| Crystal | Case | Method | Strain energy E<sub>s</sub> [meV per atom] | Axial stress under uniaxial loading (tensile positive) [GPa] |
|---|---|---|---|---|
| scheelite SrWO<sub>4</sub> | uniaxially strained by +1.5% along [110], zero transverse strain | DFT-r2SCAN | 1.357 | 1.921 |